Simulation summary

Crystal & Symmetry & Case & experiment & Theory & Remark & Result \\
\hline
tetragonal Ga$_{4}$AlAs$_{5}$ & I$\bar{4}$ & - & - & DFT (PBEsol) & - & unit cell dimension a 8.995 angstrom; cell length c 5.689 angstrom; crystal density 4.910 g/cc; nearest-neighbor distance averaged over all atoms 2.462 angstrom; average distance between Al and its 4 nearest neighbours 2.459 angstrom \\
MgCd2Zn3O6 & P3m1 & neutral Zn interstitial, 36-atom cell, from the pure elements & - & LAK & doubtful: it includes the strain energy of another functional's geometry & E$_{f}$ 2.1 eV \\
rhombohedral YAlO$_{3}$(11$\bar{2}$0) & R$\bar{3}$c & d$_{slab}$ = 7.9 Å & - & DFT (PBEsol) & - & ionization potential 6.5 eV \\
tetragonal In$_{2}$SbBi & P4mm & Sn$_{Sb}$, 25% Sn doping & - & revPBE & - & density of states within about 0.4 eV of the Fermi energy 0.412 states/eV per atom \\
MnCoFe4O8 & F-43m & - & - & r2SCAN meta-GGA & doubtful: it includes the strain energy of another functional's geometry & enthalpy of mixing ΔH$_{mix}$ from the Fd$\bar{3}$m end members CoFe$_{2}$O$_{4}$ and MnFe$_{2}$O$_{4}$ -106.7 meV per atom \\
Pd2Ni2SiGe3 & Pm & Al substituting for Si, 1 in 4 & - & optB88-vdW & doubtful: it includes the strain energy of another functional's geometry & substitution energy -0.6 eV \\
C54 TiGe2 & Fddd & (001) surface, 4.4 Å film & - & revPBE & - & work function 3.7 eV \\
monoclinic CdZnO$_{2}$ & Cm & - & - & DFT (PBE) & - & average distance between Zn and its 4 nearest neighbours 2.028 angstrom \\
cubic C(111) & Fd$\bar{3}$m & film thickness: 12.4 Å, termination: H & bulk C (diamond, Fd-3m): band gap = 5.47 eV (300 K) & SCC-DFTB+LJ (tight binding) & - & computed band gap E$_{g}$ 7.2 eV \\
hafnon (HfSiO$_{4}$) & - & (110) slab, d$_{slab}$ = 4.7 Å & - & HSE06@PBE & - & CBM depth below vacuum 3.4 eV \\
BaTaS$_{3}$ & - & (10$\bar{1}$0) thin film, about 12 Å thick, with tellurium in place of the outermost sulfur & - & DFT (PBE) & - & work function 3.5 eV \\
trigonal HfO$_{2}$ & P$\bar{3}$m1 & 2D form, 1L nanosheet & HfO2 (phase not stated): electron affinity = 2.7 eV & DFT-LDA & - & CBM depth below vacuum 3.2 eV \\